DFT results

| crystal | space group | case | theory | remark | result |
|---|---|---|---|---|---|
| GeSiN2O | Cm | Sb_Si defect, site fraction 1/6 | DFT-LDA | - | net spin magnetisation per cell 1 μB; maximum local spin moment 0.472 μB |
| magnesium oxide (MgO) | - | Fe_Mg defect, site fraction 1/27 | DFT (PBE) | - | net spin magnetisation per cell 4 μB; maximum local spin moment 3.516 μB |
| t-hafnium oxide | - | N_O defect, 25% N doping, +1% biaxial strain in the (001) plane | DFT-LDA | doubtful | net spin magnetisation per cell 0.260 μB; maximum local spin moment 0.066 μB |
| SnSi3C4 | P-43m | neutral V_Sn defect, 64-site supercell | r2SCAN+D3(BJ) | - | net spin magnetisation per cell 2 μB; maximum local spin moment 0.289 μB |
| titanium dioxide (TiO2) | P6_422 | F_O defect, x_F = 5.56% | r2SCAN meta-GGA | - | net spin magnetisation per cell 1 μB; maximum local spin moment 0.210 μB |
| PbLi4Se2I2 | P4/mmm | Sb_Se defect, x_Sb = 12.5% | AM05 | - | net spin magnetisation per cell 0.995 μB; maximum local spin moment 0.204 μB |
| Cs2LiGaF6 | P-3m1 | neutral F vacancy, 30-atom cell | DFT (PBEsol) | - | net spin magnetisation per cell 1 μB; maximum local spin moment 0.112 μB |
| MoTe4Br | P-1 | Cl_Te defect (site 3 of 4), site fraction 1/16 | optB88-vdW | doubtful | net spin magnetisation per cell 0.998 μB |